{"formula": "Cu4Ag3InCo2", "sg": "Amm2", "xc": "MACE-MPA-0 (machine-learned potential)", "remark": "doubtful: the cell and its end members may not have kept one structure", "mixing enthalpy with respect to I4/mmm CoAg2Cu2 and I4/mmm CoIn2Cu2 [meV per atom]": -24.98}